{"formula": "Zr2S3OI4", "sg": "P1", "xc": "HSE06+D3", "crystallographic density Dx [g/cm3]": 4.348, "mean nearest-neighbour distance [Å]": 2.353, "a [Å]": 7.077, "lattice constant b [Å]": 7.101, "cell parameter along the c axis [Å]": 7.799, "average distance between each S atom and its closest neighbour [Å]": 1.920}
{"formula": "Hf2TaSe6", "sg": "C2/m", "case": "sheet, 1 layer", "xc": "LDA", "remark": "doubtful", "work function φ [eV]": 5.2}
{"formula": "N5 Ta4", "case": "thin (100)-oriented layer, approximately 14 Å thick, with C on the outermost N sites", "xc": "LDA", "computed bandgap energy [eV]": 0.0}
{"formula": "tetragonal Au5 Ti3", "sg": "P4/mmm", "xc": "MACE-MPA-0 (machine-learned potential)", "enthalpy of formation [eV/atom]": -0.4}
{"formula": "magnesium carbodiimide", "case": "thin (112̄0)-oriented layer, with a thickness of about 8 Å", "xc": "HISS+SOC", "ionization energy [eV]": 6.5}
{"formula": "tetragonal Mg1 Pd1 Ti1", "sg": "P4/nmm", "case": "substitutional Ta impurity at the Ti site, 1-in-8 replacement", "xc": "MACE-MPA-0 (machine-learned potential)", "remark": "doubtful: it relaxed to a cell whose proportions differ from the given one's by over 8%", "substitution energy [eV]": 0.4}
{"formula": "orthorhombic Al6 Cu1 Pt2", "sg": "Immm", "case": "neutral Al-on-Cu antisite defect, 36-atom supercell, referenced to the pure elements", "xc": "HSE06", "remark": "doubtful: it includes the strain energy of another functional's geometry", "defect formation enthalpy ΔHf [eV]": 0.6}
{"formula": "In2Al2N3Sb", "sg": "Pm", "case": "Si substituting for N (site 3 of 6), 1 in 12", "xc": "GAM", "density of states within about 0.4 eV of the Fermi energy [states/eV per atom]": 0.127}
{"formula": "gamma-vanadium dihydride", "sg": "Fm3̄m", "case": "neutral O interstitial, V-rich limit, 24-atom supercell", "xc": "TPSS", "remark": "doubtful: it includes the strain energy of another functional's geometry", "defect formation enthalpy ΔHf [eV]": -0.8}
{"formula": "δ′-strontium metasilicate", "xc": "HSE06", "computed max. energy gap near EF [eV]": 6.487, "computed gap between the highest occupied and lowest unoccupied levels [eV]": 6.487}
{"formula": "Pt3Cu", "sg": "Cmmm", "case": "neutral Pt vacancy (next to 4 Cu and 8 Pt), 32-atom cell, Pt-rich", "xc": "HSE06", "remark": "doubtful: it includes the strain energy of another functional's geometry", "defect formation enthalpy ΔHf [eV]": 1.7}
{"formula": "(001)-oriented orthorhombic Ag3 Au2 surface", "sg": "Immm", "case": "7.2-Å-thick slab", "xc": "EAM (force field)", "surface energy σ [J m⁻²]": 1.0}
{"formula": "monoclinic C8 Mo1 Nb1 Zr6", "sg": "C2/m", "case": "neutral C-site vacancy (site 2 of 4), supercell of 48 atoms", "xc": "r2SCAN", "average outward breathing displacement of the defect's nearest neighbours [Å]": 0.107, "greatest distance moved by any host atom [Å]": 0.115}
{"formula": "Ge2 H3 Si10", "case": "atomically thin sheet, outermost H replaced by Br", "xc": "LDA", "conduction band minimum below the vacuum level [eV]": 4.9}
{"formula": "(110)-oriented tetragonal Al3 Co2 Pt1 surface", "sg": "P4/mmm", "case": "7.9-Å-thick slab", "xc": "HISS", "computed bandgap energy [eV]": 0.0}
{"formula": "(001)-oriented tetragonal Cu4 Pt1 surface", "sg": "I4/m", "case": "3.7-Å-thick slab", "xc": "optB88-vdW", "remark": "doubtful: it includes the strain energy of another functional's geometry", "surface energy σ [J m⁻²]": 1.9}